Calculations on H1 Na1 Te1 Zn1 (R$\bar{3}$m, no. 166) with rev-vdW-DF2 (remark: doubtful) yield an electron effective mass m* of 0.30 mₑ.